Simulation summary

Y8BTe4Se3 (space group R-3m, rhombohedral), phosphorus-for-tellurium substitution (site 1 of 2), 1 out of 8 by r²SCAN+SOC → density of states N(E) averaged over approximately EF ± 0.4 eV 0.324 states/eV per atom
MgC2 (space group P42/mnm), Sn substituting for Mg, 1 in 8 by LDA (remark: doubtful: it includes the strain energy of another functional's geometry) → energy of substitution 4.06 eV